{"compound": "AlN(10-10), with one OH on each top Al and one H on each top N, after adsorbing 6.5 HF per nm²", "system": "removal of one surface atom as NH3(g), 0.93 nm² cell", "method": "RPBE//r²SCAN+rVV10", "remark": "not checked against measurements; a rebuilt layer, which a real surface needn't reach; an upper bound; the starting surface has a lower form", "removal energy at the easiest site found, with any ligands taken from the surface [eV]": 0.15}
{"compound": "(101)-oriented α-cristobalite SiO2 with 4.9 single surface silanol groups per square nanometer", "system": "etch step (*O)2Si(OH)2 + H2O(g) + NH3(g) → (*O)Si(OH)3 + *OH + NH3(g) (H2O breaking the Si-O back bond, with NH3 as the proton's relay; once the site has reacted with 1 H2O), 1.63 nm² cell", "method": "r²SCAN+rVV10", "highest occupied level of the slab relative to the vacuum level before reaction [eV]": -8.41, "slab LUMO energy vs. vacuum before the reaction step [eV]": -1.82, "highest occupied orbital energy ε_HOMO of the slab relative to E_vac (post-step, any volatile product removed) [eV]": -7.68, "lowest unoccupied eigenvalue of the reacted slab, referenced to the vacuum level, with no gas-phase products present [eV]": -1.50}
{"compound": "gaseous Hf(iBu)Cl3", "method": "PBE0-D3(BJ)", "molecular dipole [D]": 2.56, "HOMO eigenvalue [eV]": -7.78, "calculated ε_LUMO − ε_HOMO [eV]": 6.14, "E_ZPVE [kJ mol⁻¹]": 324.5, "standard-state entropy at 298 K [J/(mol K)]": 471, "harmonic vibrational frequency of the most intense IR band [1/cm]": 2750}
{"compound": "reaction Ni(CH3CH(CH2)CH3)Cl* → NiCl* + CH3CH(CH2)CH3* on Al/Ni-terminated NiAl(110)", "method": "harmonic transition-state theory on optB88-vdW//rev-vdW-DF2", "remark": "the same calculation in rev-vdW-DF2 missed its lab check on barriers", "decadic logarithm of the forward rate coefficient in s⁻¹ at 200 °C": 5.7, "decadic logarithm of the forward rate coefficient in s⁻¹ at 300 °C": 6.9, "decadic logarithm of the forward rate coefficient in s⁻¹ at 400 °C": 7.8, "log10 k_b (s⁻¹ per site, unit coverages) at 300 °C": 10.9}